Crystal	Symmetry	System	Method	Computed lowest direct bandgap [eV]
trigonal Al$_{4}$Te$_{2}$SeS	P3m1	+1.5% biaxial strain in the (0001) plane	GW (G0W0 from PBEsol)	1.795
KBiO2	P4mm	-	PBEsol	1.200